Calculated properties

When Cu4InGaAl2O8 in P2/m is calculated with r2SCAN, the theoretical band gap is 1.42 eV. When the neutral Nb vacancy (V(Nb)) (next to 2 As and 4 P) in Nb2AsP in Imm2 (36-atom cell) is calculated with r2SCAN, the density of states within about 0.4 eV of the Fermi level is 0.420 states/eV per atom. We ran rev-vdW-DF2 on GeBi2S2Te2 in R3m and found that its mean electron effective mass is 0.20 electron masses. When Ta2W2O11 in R-3m is calculated with r2SCAN (remark: doubtful: it includes the strain energy of another functional's geometry), the formation energy is -2.65 eV per atom.